Computed values

[DFT-PBE] SnSi2 [C2/m], arsenic incorporated on the tin sublattice (next to 1 Si and 3 Sn), 25% As: density of electronic states g(E) within roughly 0.4 eV on either side of the Fermi level = 0.259 states/eV per atom
[SCAN] ZrTiV2Si8 [C222]: density of electronic states g(E) within roughly 0.4 eV on either side of the Fermi level = 0.318 states/eV per atom